DD-PBE0 on HSE06 geometries predicts that the F–Ba complex (F(O)–Ba(Hf)) in monoclinic hafnium dioxide (defect charge 0, S = 1/2, O position (3 × Hf, d_avg = 2.08 Å), ~C1 point symmetry) (remark: this charge is never the stable one) has a total spin-up minus spin-down population of the Ba atoms of 0.02 electrons, a total spin-up minus spin-down population of the F atoms of 0.00 electrons, a total spin-up minus spin-down population of the Hf atoms of -0.03 electrons and a total spin-up minus spin-down population of the O atoms of 1.00 electrons.